## FE Hf0.5Zr0.5O2(111) (Pca2_1) between (111)-oriented chromium plates with no voltage across them, 6 cation planes thick, ordered alloy, bcc Cr strained to fit the film, abrupt single-domain model, polarization counted from cubic fluorite
r²SCAN+rVV10 results
remark: this method missed its lab check; the electrode is strained by up to 6.0%; sensitive to spin; includes any change in the interface's bonding
change in electron barrier height on polarisation reversal (pointing away from the electrode minus towards it): -0.42 eV
change in electron Schottky barrier height on polarization reversal, scaled to a thick film (P away from minus toward the electrode): -0.34 eV
effective screening length of the metal–ferroelectric interface: -0.047 Å